Q: What does PBEsol ΔSCF on r2SCAN+rVV10 geometries give for an N atom (bonded to 3 C, and to Ru of the surface) of intact adsorbed NMe3 on Ru(0001)-(2×2) with 0.25 ML of O in hcp sites (surface coverage 0.99 nm⁻²) (remark: its lab check passed, but had no case like this)?
A: The N 1s binding energy (referenced to the Fermi level, calibrated to one measured line) is 399.88 eV.